TASK run on O vacancy with added H and F near the interface of monoclinic HfO2(001) on amorphous SiO2, 0.7 Å from interface 1, on the monoclinic HfO2 side (remark: one site in one model; a metastable level in HSE06; the same calculation in HSE06 missed its lab check) finished: trap energy above the monoclinic HfO2 valence band, +2/+1 transition = 4.60 eV, trap energy above the monoclinic HfO2 valence band, +1/0 transition = 1.24 eV